Simulation summary

| compound | system | theory | remark | net s spin on the atom (in its PAW sphere) [electrons] | net p spin on the atom (in its PAW sphere) [electrons] | net d spin on the atom (in its PAW sphere) [electrons] |
|---|---|---|---|---|---|---|
| a-In-Zn-O (cation ratio In:Zn = 2:1) | In atom (neighbours O at 2.08, 2.08, 2.12, 2.14 and 2.18 Å; nearest metal Zn at 3.09 Å; 4.63 Å from the defect) at an O vacancy (charge +1; the missing O was bonded to 3 In; nearest metals In at 2.0 Å, In at 2.1 Å, In at 2.9 Å, In at 3.2 Å and In at 3.7 Å) | LAK on r2SCAN geometries | a learned potential made the glass; it may ionize in a larger cell; this form is never the stable one in HSE06 | 0.004 | 0.001 | 0.000 |
| amorphous InGaZnO4 | In atom (neighbours O at 2.08, 2.16, 2.17, 2.20, 2.25 and 2.32 Å; nearest metal Ga at 2.97 Å; 4.4 Å from the defect) at an O vacancy holding two H (charge +1; as two H on metals; the missing O was bonded to 2 In, 1 Ga and 1 Zn; nearest metals Ga at 2.1 Å, In at 2.2 Å, Zn at 2.3 Å, In at 2.5 Å and Zn at 3.2 Å) | LAK on r2SCAN geometries | a learned potential made the glass; the structure isn't a minimum in HSE06; this form is never the stable one in HSE06 | -0.002 | 0.003 | 0.005 |